Computed values

PET-MAD (a learned potential) predicts that the S-doped Cu Σ13(510) GB (S_i at site 1 + S_Cu at the tight site) has a segregation energy per defect of -0.764 eV and an excess volume of 1.26 Å. r²SCAN (our DFT code, on a learned potential's structure, coarse mesh) predicts that the (110) twist grain boundary (Σ = 3) of Mo with a solute S atom in place of the tight-site Mo atom has a segregation energy per defect of -0.938 eV. r²SCAN (our DFT code, relaxing) predicts that the Ru (20-21) grain boundary with S at interstitial site 1 has a segregation energy per defect of -1.12 eV, a boundary energy of 0.268 J/m², an excess volume of 0.519 Å and a specific resistance of 0.758 fΩ m². r²SCAN (our DFT code, relaxing) gives a (10-15) grain boundary in Ru with C in hole 2 a segregation energy per defect of -1.30 eV, an excess volume of 0.290 Å and a specific resistance of 0.724 fΩ m². PET-MAD (a learned potential) predicts that the Cu Σ3(111) grain boundary with C substituted at the tight site has a segregation energy per defect of 0.879 eV, a boundary energy of 2.57 J/m² and an excess volume of 0.973 Å. r²SCAN (our DFT code, on a learned potential's structure, grain ang: 14, mesh ang: 32, relaxed ang: 10) predicts that the Σ3(112) GB in Mo with interstitial C (site 2) and a vacancy at the compressed site, in a 2× supercell has a segregation energy per defect of -1.21 eV. PET-MAD (a learned potential, grain ang: 16, relaxed ang: 12) gives a Σ3 twist (110) grain boundary in Cu, second form, with its roomy atom taken out, in a 2-fold cell a segregation energy per defect of -0.211 eV, a boundary energy of 1.05 J/m² and an excess volume of 0.279 Å. r2SCAN predicts that a Σ7 (0001) twist grain boundary in Ru with vacancies at both its most open site and its most crowded site has a segregation energy per defect of -1.06 eV, a boundary energy of 2.44 J/m², an excess volume of 0.527 Å and a specific resistance of 0.7215 fΩ m². LDA (Quantum ESPRESSO, on a learned potential's structure) predicts that a Σ11(113) grain boundary in Cu with O in hole 1 has a segregation energy per defect of -0.675 eV and a boundary energy of -0.678 J/m². PET-MAD (a learned potential) predicts that a Ru (10-12) grain boundary with O at interstitial sites 1 and 2 in a 2-fold supercell has a segregation energy per defect of -0.768 eV, a boundary energy of 0.0220 J/m² and an excess volume of 0.535 Å. PET-MAD (a learned potential) predicts that a Σ = 9 (221) CSL boundary in copper containing an interstitial O atom at site 1 and S in place of the tightly packed host atom has a segregation energy per defect of -0.536 eV, a boundary energy of -0.0208 J/m² and an excess volume of 1.28 Å.